{"compound": "BaPtBe", "space_group": "Cmce, No. 64", "method": "r2SCAN+rVV10", "density [g/cm³]": 7.97, "energy above competing phases [meV/atom]": 80, "cohesive energy [eV/atom]": 4.66, "states at Fermi level [per eV per atom]": 0.44}
{"compound": "TmCuIn", "space_group": "P-62m, No. 189", "method": "r²SCAN", "density [g/cm³]": 9.53, "energy above competing phases [meV/atom]": 7, "states at Fermi level [per eV per atom]": 0.39}